DFT results

compound & symmetry & system & method & result \\
\hline
RuNF2 & C2/c & - & r²SCAN+rVV10 & crystal density 5.59 g/cm^3; decomposition energy (negative if stable) -55 meV per atom; crystal binding energy relative to isolated atoms 4.63 eV/atom; total DOS at the Fermi energy 0.25 per eV per atom \\
IrO$_{2}$H & Pmn2$_{1}$, orthorhombic & - & HSE06 hybrid DFT & calculated minimum vertical gap between the valence and conduction bands 3.48 eV \\
MgCoS2 & Pmn21 & - & r²SCAN+rVV10 & crystal density 3.49 g/cm^3; decomposition energy (negative if stable) 14 meV per atom; crystal binding energy relative to isolated atoms 4.32 eV/atom \\
Pa2AlC2 & Pnma & - & r2SCAN meta-GGA & average volume per atom 16.4 Å³/atom \\
Rh$_{2}$GaFe$_{3}$O$_{9}$ & P6$_{3}$/mcm, hexagonal & - & r²SCAN+U & shear modulus G 84 GPa; tensile modulus 222 GPa \\
CaHg2O3 & P63/mcm & - & r2SCAN meta-GGA & E$_{f}$ -1.24 eV/atom \\
Fe3IrCd & Pmma & - & r2SCAN meta-GGA & crystal density 10.95 g/cm^3; decomposition energy (negative if stable) 36 meV per atom; crystal binding energy relative to isolated atoms 4.54 eV/atom; total DOS at the Fermi energy 0.40 per eV per atom \\
Cr$_{3}$CaRbCs$_{3}$Br$_{6}$Cl$_{6}$ & R-3, rhombohedral & - & HSE06 hybrid DFT & calculated E$_{g}$ 2.15 eV \\
Zn3ZrO5 & Pc & no spin & r2SCAN meta-GGA & average volume per atom 11.6 Å³/atom \\
Mn$_{4}$CdLi$_{5}$Rb$_{5}$Se$_{10}$ & Cm, monoclinic & - & r²SCAN+rVV10 & crystal density 4.18 g/cm^3; decomposition energy (negative if stable) 9 meV per atom; crystal binding energy relative to isolated atoms 3.46 eV/atom \\
SnTiFeO$_{6}$ & P2/m, monoclinic & - & r²SCAN+U+rVV10 & average volume per atom 11.6 Å³/atom \\
HfZn$_{2}$GeO$_{6}$ & P-1, triclinic & - & r2SCAN meta-GGA & net magnetic moment μ 0.00 Bohr magnetons per atom \\